First-principles data

According to r²SCAN, orthorhombic AlOs$_3$Tc$_4$ (space group Pmma, orthorhombic) has a density of 14.51 g/cm³, an energy above competing phases of 95 meV/atom, a cohesive energy of 6.76 eV/atom and a states at Fermi level of 0.65 per eV per atom.

At the r²SCAN level, trigonal In$_3$YN$_4$ (space group P3m1, trigonal) shows a density of 6.60 g/cm³, an energy above competing phases of 27 meV/atom, a cohesive energy of 4.35 eV/atom and a states at Fermi level of 0.10 per eV per atom.